Simulation summary

According to r²SCAN+rVV10, the etch step (*O)2SiF2 + CHF3(g) → (*O)SiF3 + *OCHF2 (CHF3 breaking the Si-O back bond) on (0001) face of alpha-quartz SiO2 bearing 9.7 fluorine atoms per square nanometer (simulation cell of 1.44 nm²) has a length of the newly formed Si–F bond in the product of 1.56 Å and a length of the newly formed O–C bond in the product of 1.37 Å.
According to CCSD(T)//ωB97X-D3(BJ), the gas-phase DEA channel TiF(OH)2 + e⁻ → TiF(OH)⁻ + OH (remark: not checked against measurements) has a thermochemical reaction threshold ΔE(0 K) of 4.52 eV.
At the harmonic transition-state theory on rev-vdW-DF2 level, surface decomposition of SiCl3CH3* to SiCl2CH3* + Cl* on the Si termination of TaSi2(10-12) (remark: this method missed its lab check on barriers) shows a 200 °C forward rate constant, log10(k/s⁻¹) of 6.1, a 300 °C forward rate constant, log10(k/s⁻¹) of 7.1, a 400 °C forward rate constant, log10(k/s⁻¹) of 7.9, a log10 of the site-normalized backward rate constant in s⁻¹ at unit coverages, 300 °C of 0.5 and a log₁₀ of the surface reaction probability per collision from the gas phase at 300 °C of -5.6.
According to ωB97M-V//ωB97X-D3(BJ) (ωB97X-V for some structures), the gas-phase reaction MoOF4 + cyclo[NHSiH2NHSiH2] → MoO(cyclo[NSiH2NHSiH2])F3 + HF (second reactant: a molecular model of a silazane ring of two Si; surface modeled: silicon nitride) has an Eckart tunneling correction factor for the highest transition state at 100 °C of 1, an Eckart tunneling correction factor for the highest transition state at 200 °C of 1, an Eckart tunneling correction factor for the highest transition state at 300 °C of 1 and an Eckart tunneling correction factor for the highest transition state at 400 °C of 1.
According to PBE0-D3(BJ)//ωB97X-D3(BJ), the gas-phase ion-pair formation e⁻ + BH(NEt2) → BH⁻ + NEt2⁺ (rearranged) + e⁻ (remark: not checked against measurements) has a thermochemical reaction threshold ΔE(0 K) of 9.62 eV.
According to HSE, a substitutional Ni impurity at the In site in c-indium(III) oxide (charge 0, spin 1/2, on the In site with 6 O at a mean 2.18 Å, about Ci symmetry, nucleus: O with 3 In at 2.11 to 2.17 Å and 1 Ni at 2.18 Å, 2.18 Å from the atom with the most spin, mean of 2 alike) has a p-orbital spin population in the atom's PAW sphere of 0.061 electrons.
According to r²SCAN+rVV10, an O vacancy in the near-interface region of amorphous HfO2 on a single WS2 layer (molecular O2 reference state, Fermi level at Ev of the WS2 monolayer, site bonded to 3 Hf lying 4.2 Å into amorphous HfO2 from interface 1) (remark: one site in one model; a lower structure may be missing; not checked against measurements) has a formation energy, charge state +2 of 2.44 eV.
At the HSE06 on r²SCAN+rVV10 geometries level, zinc blende ZnO with Be on 16.7% of the cation sites (stress-free, one quasi-random Zn40Be8O48 cell) (remark: not checked against measurements) shows an E − Ewz of 18.8 meV per formula unit.
At the ωB97X-D3(BJ) level, the pre-reaction adduct for gas-phase formation of Si(OCH2)(OCH3)2(CH2CH2CH3) and Si(OH)(OSiH3)3 from Si(OCH3)3(CH2CH2CH3) and Si(O)(OSiH3)3 (doublet; second reactant: a molecular model of a non-bridging oxygen, which is an Si-O radical; surface modeled: silica) shows a S_rel (298 K, 1 bar, separated reactants as zero) of -237.5 J/(mol K), a sum of Hirshfeld charges on the atoms of the first reactant of 0.13 e and an excess of spin-up over spin-down electrons on the first reactant's atoms of 0.06.
At the HSE level, an interstitial Al atom in rutile germania (using elemental reference phases for the atomic chemical potentials) (remark: a lower state may be missing; not checked against measurements) shows a formation energy ΔEf with the Fermi level at the center of the bandgap of -2.54 eV, a most stable charge state with the Fermi level at midgap of 3 e and a ΔEf(q = +3) with the Fermi energy at the VBM of -8.24 eV.
At the RPBE//rev-vdW-DF2 level, SiH2N(CH3)2* → SiHN(CH3)2* + H* on Si-terminated TiSi(210) (b < c < a) shows an activation barrier relative to the adsorbed reactant of 0.31 eV.
At the r²SCAN on HSE06 geometries level, a substitutional P impurity at the N site in beta-silicon nitride (P6_3/m) (charge -1, spin 1/2, on the N site with 3 Si at a mean 1.74 Å, about C1 symmetry, nucleus: Si with 4 N at 1.70 to 1.74 Å, 3.19 Å from the atom with the most spin) (remark: this charge is never the stable one; the isotropic part lacks core polarization) shows a ²⁹Si isotropic hyperfine coupling constant of -128 MHz and an axial spin-dipolar term b of the ²⁹Si A-tensor (A∥ = a_iso + 2b) of -6.99 MHz.